Simulation summary

monoclinic NaTi$_{3}$TeS$_{4}$ (P2$_{1}$/m) was studied in r2SCAN meta-GGA, where its ΔE$_{f}$ equals -1.48 eV per atom.

monoclinic BaMnO$_{2}$ (P2$_{1}$/c) was studied in HSE06 hybrid DFT, where its E$_{g}$ (HSE06) equals 2.57 eV.

rhombohedral Y$_{2}$MnCo$_{3}$ (R-3m) was studied in r2SCAN meta-GGA, where its net magnetization equals 1.07 μB per atom.

Within HSE06 hybrid DFT, rhombohedral RbMn$_{2}$AlO$_{6}$ (R-3) is found to have a calculated energy gap of 4.17 eV.